DFT results

- CoCu2Al2 [I4mm], (110) surface, 4.2 Å film: PBEsol net magnetic moment μ 0.21 μB per atom